Computed values

| Compound | Space group | System | Functional | Remark | Energy of formation [eV] |
|---|---|---|---|---|---|
| In₆GaSn₂ | C2/m, No. 12 | neutral gallium antisite on the indium site (next to 9 In and 2 Sn), 27-atom supercell, elemental reference states | HSE06 | doubtful: it includes the strain energy of another functional's geometry | 0.2 |